DFT results

Calculations on orthorhombic Pt5Cu2Si (Pbam) with r²SCAN yield a ΔHf of -0.37 eV/atom. With r²SCAN+rVV10, we obtain for monoclinic PaO(OH)3·2H2O (C2) (spin-unpolarized) a ΔHf of -1.71 eV/atom. With r²SCAN+U, we obtain for Ti11SiO24 (C2) a ΔHf of -3.26 eV/atom. Calculations on Zn2ZrTiN4 (P1) with HSEsol yield a ΔHf of -1.05 eV/atom. Calculations on tetragonal KGaSi2Te6 (I4/mcm) with GGA-PBEsol yield a ΔHf of -0.27 eV/atom. With r²SCAN, we obtain for tetragonal BeGeB2N4 (I-4) a ΔHf of -0.93 eV/atom. With r²SCAN, we obtain for Ru15RhSi16 (Fm-3m) a ΔHf of -0.64 eV/atom. With r²SCANh, we obtain for Ga15TiSn7IrO40 (P1) a ΔHf of -1.95 eV/atom. Calculations on monoclinic Sr2LaTaO6 (Pc) with r²SCAN yield a ΔHf of -3.38 eV/atom. Calculations on monoclinic Cu2BeSiTeSe3 (Pc) with HSE yield a ΔHf of -0.48 eV/atom. Calculations on orthorhombic CsCuHfSe3 (Cmcm) with r²SCAN+rVV10 yield a ΔHf of -1.32 eV/atom. With r²SCAN, we obtain for Li2Y2Ge3 (Cmcm) a ΔHf of -0.76 eV/atom. Calculations on CsCl-type MgPd with r²SCAN yield a ΔHf of -0.73 eV/atom. With r²SCAN+rVV10, we obtain for orthorhombic SrNiO3 (Pnma) a ΔHf of -2.01 eV/atom. With r²SCAN, we obtain for monoclinic Cs2CuNbOTe3 (P2_1/c) a ΔHf of -1.20 eV/atom. With r²SCAN, we obtain for monoclinic TaMo5N9 (Cm) a ΔHf of -0.66 eV/atom.